Computed values

Formula  Theory  Remark  Formation energy (against Ti(s), HCl(g) and H2(g)) [eV]
TiCl adsorbed on Si/Ti-terminated C54-TiSi2(131) (axes a < b < c)  rev-vdW-DF2  this method missed its lab check  -2.37